First-principles data

Q: What does HSE06 ΔSCF on r²SCAN+rVV10 geometries give for a Cl atom (in Cl2Ge; bonded to Ge, and to Si of the surface; one of 2 alike) of reacted GeCl4 (split into Cl2Ge (on Si) and 2 × Cl (on Si)) on bare Si(100) p(2×2) surface with tilted dimers (coverage 0.85 per nm²) (remark: not checked against measurements; other products may be lower)?
A: The Cl 2p3/2 core-electron binding energy shift (ΔCEBE) relative to Cl bound to Ge in an isolated GeCl$_4$ molecule is -2.04 eV.

Task: estimate the HSE06 ΔSCF on r²SCAN+rVV10 geometries result for a Cl atom (in Cl3Hf; bonded to Hf) of reacted HfCl4 (split into Cl3Hf (on Hf and O) and Cl (on Hf)) on hydroxyl-covered monoclinic HfO$_2$(-111) with OH densities of 2.3 nm⁻² (terminal) and 2.3 nm⁻² (bridging) (coverage 0.76 per nm²) (remark: not checked against measurements; other products may be lower).
Answer: Cl 2p3/2 core-electron binding energy shift (ΔCEBE) relative to Cl bound to Hf in an isolated HfCl$_4$ molecule -2.77 eV

Q: What does r²SCAN ΔSCF on r²SCAN+rVV10 geometries give for a Cl atom (bonded to 3 W of the surface) of reacted TaCl5 (split into Cl4Ta (on W) and Cl (on W)) on pristine tungsten (110) substrate (coverage 0.88 per nm²) (remark: not checked against measurements; other products may be lower)?
A: The Cl 2p3/2 BE shift (adsorbate-free surface's work function added, ref. average of the inequivalent Ta-bonded Cl atoms in TaCl$_5$ gas) is -1.53 eV, the initial-state part of the Cl 2p3/2 shift (relative to Cl bonded to Ta in gaseous TaCl5, the mean over its unlike such atoms, after adding the adsorbate-free surface's work function) is 1.11 eV and the final-state (screening) part of the Cl 2p3/2 shift (relative to Cl bonded to Ta in gaseous TaCl5, the mean over its unlike such atoms, after adding the adsorbate-free surface's work function) is -2.64 eV.

Q: What does HSE06 ΔSCF on r²SCAN+rVV10 geometries give for a Cl atom (in Cl3HMoO; bonded to Mo; one of 3 alike) of the adsorbed product of the step O-MoCl4* + H2O → O-MoCl3(OH)* + HCl (earlier: MoCl5 binds at O-H and loses Cl as HCl) on hydroxylated (0001) surface of α-Al$_2$O$_3$ with a bridging OH density of 15.3 nm⁻² (coverage 0.73 per nm²) (remark: not checked against measurements; the product may have lower forms)?
A: The Cl 2p3/2 core-electron binding energy shift (ΔCEBE) relative to Cl bound to H in an isolated HCl molecule is -4.59 eV.

Q: What does PBEsol ΔSCF on r²SCAN+rVV10 geometries give for a Cl atom (in Cl2Ta; bonded to Ta) of the adsorbed product of the step O-H* + (O)2TaCl3* → (O)3TaCl2* + HCl (earlier: TaCl5 binds at O-H and loses Cl as HCl, then the grafted group loses Cl as HCl to another O-H) on am-SiO$_2$ with a surface OH concentration of 4.1 per nm² (coverage 0.69 per nm²) (remark: not checked against measurements; one small patch, and a learned potential made the glass; the surface is metastable, as it has a lower form; the product may have lower forms)?
A: The Cl 2p3/2 BE shift (ref. average of the inequivalent Ta-bonded Cl atoms in TaCl$_5$ gas) is -0.25 eV.

Q: What does RPBE ΔSCF on r²SCAN+rVV10 geometries give for a Cl atom (bonded to Hf) of intact adsorbed HfCl4 on (0001) face of ruthenium with 25% of its hcp hollows filled by oxygen in a 2×2 superstructure (coverage 0.99 per nm²) (remark: not checked against measurements)?
A: The Cl 2p3/2 core-level shift (CLS) from Cl bound to Hf in gas-phase HfCl$_4$ after conversion to the vacuum scale by adding the adsorbate-free surface's work function is -2.27 eV.

Q: What does PBEsol ΔSCF on r²SCAN+rVV10 geometries give for a Cl atom (bonded to H, and to Mo of the surface) of intact adsorbed HCl on pristine molybdenum (110) substrate (coverage 0.89 per nm²) (remark: not checked against measurements; at best metastable, as a reacted form is lower)?
A: The Cl 2p3/2 core-level shift (CLS) from Cl bound to H in gas-phase HCl after conversion to the vacuum scale by adding the adsorbate-free surface's work function is -1.99 eV.

Q: What does HSE06 ΔSCF on r²SCAN+rVV10 geometries give for a Cl atom (bonded to Hf; accepting an H bond from O; Cl-Hf 2.43 Å) of intact adsorbed HfCl4 on am-InGaZnO$_4$ with a surface OH concentration of 6.9 per nm² (coverage 0.86 per nm²) (remark: not checked against measurements; one small patch, and a learned potential made the glass; the surface is metastable, as it has a lower form; a bond of the surface opens)?
A: The Cl 2p3/2 core-electron binding energy shift (ΔCEBE) relative to Cl bound to Hf in an isolated HfCl$_4$ molecule is -3.71 eV.

Q: What does r²SCAN ΔSCF on r²SCAN+rVV10 geometries give for a Cl atom (in Cl3Zr; bonded to Zr) of reacted ZrCl4 (split into Cl3Zr (on Co and Si) and Cl (on Co and Si)) on bare CoSi2(111), ending in a Si-Co-Si trilayer (coverage 0.91 per nm²) (remark: not checked against measurements; other products may be lower)?
A: The Cl 2p3/2 core-level shift (CLS) from Cl bound to Zr in gas-phase ZrCl$_4$ after conversion to the vacuum scale by adding the adsorbate-free surface's work function is -2.65 eV, the initial-state component of the Cl 2p3/2 binding energy shift with respect to Cl bound to Zr in gaseous ZrCl$_4$, vacuum-referenced by adding the adsorbate-free surface's work function is -0.52 eV and the final-state effect on the Cl 2p3/2 core-electron binding energy shift from Cl bonded to Zr in gaseous ZrCl$_4$, with energy scales aligned by adding the adsorbate-free surface's work function is -2.13 eV.

Task: estimate the r²SCAN ΔSCF on r²SCAN+rVV10 geometries result for a Cl atom (bonded to Mo) of intact adsorbed MoCl5 on bare (010) surface of NiSi (space group Pnma, b < a and b < c) (coverage 0.89 per nm²) (remark: not checked against measurements; the thin slab distorts; the surface is metastable, as it has a lower form; partly dissociated, with a bond stretched by over 18%; at best metastable, as a reacted form is lower; a charge-transfer final state, so the main line may lie higher).
Answer: Cl 2p3/2 core-level shift (CLS) from Cl bound to H in gas-phase HCl after conversion to the vacuum scale by adding the adsorbate-free surface's work function -5.05 eV and final-state effect on the Cl 2p3/2 core-electron binding energy shift from Cl bonded to H in gaseous HCl, with energy scales aligned by adding the adsorbate-free surface's work function -3.92 eV

Q: What does PBEsol ΔSCF on r²SCAN+rVV10 geometries give for a Cl atom (bonded to P; one of 2 alike) of intact adsorbed PCl3 on bare RuAl(110) (coverage 1.00 per nm²) (remark: not checked against measurements; at best metastable, as a reacted form is lower)?
A: The Cl 2p3/2 core-level shift (CLS) from Cl bound to P in gas-phase PCl$_3$ after conversion to the vacuum scale by adding the adsorbate-free surface's work function is -2.68 eV.

Q: What does PBEsol ΔSCF on r²SCAN+rVV10 geometries give for a Cl atom (bonded to Si, and to Ti of the surface) of intact adsorbed SiMe3Cl on bare (001) surface of C54-TiSi$_2$ (coverage 0.64 per nm²) (remark: not checked against measurements; the thin slab distorts; the surface is metastable, as it has a lower form; at best metastable, as a reacted form is lower)?
A: The core-level Cl 2p3/2 binding-energy shift (relative to Cl bonded to Si in gaseous SiMe3Cl, after adding the adsorbate-free surface's work function) is -0.83 eV.

Task: estimate the r²SCAN ΔSCF on r²SCAN+rVV10 geometries result for a Cl atom (bonded to Si, and to Ir of the surface; one of 2 alike) of intact adsorbed SiHCl3 on Ir(111) surface with a 1/4 ML (2×2) oxygen overlayer in fcc hollow sites (coverage 0.98 per nm²) (remark: not checked against measurements; partly dissociated, with a bond stretched by over 18%; at best metastable, as a reacted form is lower).
Answer: Cl 2p3/2 core-level shift (CLS) from Cl bound to Si in gas-phase SiHCl$_3$ after conversion to the vacuum scale by adding the adsorbate-free surface's work function -2.86 eV, initial-state component of the Cl 2p3/2 binding energy shift with respect to Cl bound to Si in gaseous SiHCl$_3$, vacuum-referenced by adding the adsorbate-free surface's work function 0.31 eV and final-state effect on the Cl 2p3/2 core-electron binding energy shift from Cl bonded to Si in gaseous SiHCl$_3$, with energy scales aligned by adding the adsorbate-free surface's work function -3.17 eV

Q: What does HSE06 ΔSCF on r²SCAN+rVV10 geometries give for a Cl atom (in Cl3Zr; bonded to Zr; accepting an H bond from N; one of 2 alike) of the adsorbed product of the step N-H* + ZrCl4 → N-ZrCl3* + HCl on β-Si$_3$N$_4$(0001) surface with 6.0 NH$_2$ and 6.0 NH groups per nm² (coverage 0.67 per nm²) (remark: not checked against measurements; the product may have lower forms)?
A: The Cl 2p3/2 core-electron binding energy shift (ΔCEBE) relative to Cl bound to Zr in an isolated ZrCl$_4$ molecule is -4.49 eV.